| Formula | Space group | Functional | Bulk modulus [GPa] |
|---|---|---|---|
| Na₆CaCl₈ | Fm-3m | r²SCAN | 22 |
| BaGa4Sb2O12 | I4/m | r²SCAN | 151 |